- Ba2Si6Sr [P-3m1], -0.75% isotropic strain within the (10-10) plane: PBEsol volume 24 Å^3/atom
- In2Se4Zn [Fd-3m]: PBEsol calculated direct band gap 0.308 eV [experiment: In2Se4Zn (phase not stated): smallest direct gap = 2.0 eV]